Computed values

formula & space group & system & theory & calculated smallest direct gap [eV] \\
\hline
YHBrI & P6$_3$mc & +1% uniaxial strain along [0001] & RS-DDH & 4.802 \\
Ga$_{2}$AlInP$_{4}$ & Amm2 & on the lattice of InAlGa2As4 & DD-r2SCANH & 1.724 \\